Calculated properties

BEEF-vdW run on Ni3Al (Cmmm, #65) finished: aggregate shear-wave velocity VS = 2.873 km s⁻¹, elastic Debye temperature θD = 425.3 K [experimental value: Ni3Al (Pm-3m): Debye temperature 391 K (calorimetric, specific heat)]
r2SCAN run on Pb7STe6 (C2/m, #12) finished: harmonic mean of the directional hole effective masses = 0.138 m₀